First-principles data

* tetragonal SrZnSb₂ in P4/nmm, tetragonal: r2SCAN+rVV10 theoretical E_gap 0.00 eV